Compound & System & Method & Remark & net growth per cycle (GPC) of Ir at 200 °C [atoms/nm²] \\
\hline
Ir growth on Ir(111) by thermal ALD with Ir(Me-amd)(CO)2–NH3–H2 cycles & doses: 10 Pa for 2 s then 100 Pa for 10 s then 100 Pa for 10 s, with 5 s purges, Me-amd: N,N'-dimethylacetamidinate & a mean-field microkinetic model on optB88-vdW//rev-vdW-DF2 (worse than guessing on published processes) & this model missed its lab check; the model has no sink for the precursor's carbon, so any that stays limits growth; self-limited growth, with solid C favoured & 2.2 \\